crystal & symmetry & case & theory & remark & result \\
\hline
Ti2S3Se & Cm & sheet, 1 layer & PBE+rVV10L & doubtful: it includes the strain energy of another functional's geometry & formation energy -1.1 eV/atom \\
VSi$_{2}$ (vanadium disilicide) & - & film with its surfaces parallel to the (0001) planes, ~11 Å thick, outermost V replaced by Mo & r2SCAN & doubtful & work function 4.2 eV \\
PdCuSi2Ge2 & R3m & Sb substituting for Si (10-fold site), 1 in 8 & r2SCAN & - & substitution energy 0.3 eV \\
trigonal MoAlSi & P3$_{2}$12, no. 153 & - & PBEsol & - & formation energy -0.5 eV/atom \\